Simulation summary

[PET-MAD (a learned potential, grain ang: 18)] Σ5 (100) twist grain boundary in Mo (structure 2): grain boundary energy per unit area = 2.27 J/m², grain boundary expansion = 0.264 Å
[r²SCAN (VASP, on a learned potential's structure, mesh ang: 32)] a (11-21) grain boundary in Ru: grain boundary energy per unit area = 1.02 J/m²
[r²SCAN (VASP, on a learned potential's structure, coarse mesh)] a Σ13(320) grain boundary in Ir: grain boundary energy per unit area = 1.96 J/m²
[DFT-r2SCAN] Σ5(310) tilt GB of Rh: grain boundary energy per unit area = 1.48 J/m², grain boundary expansion = 0.342 Å, specific resistance = 0.5057 fΩ m²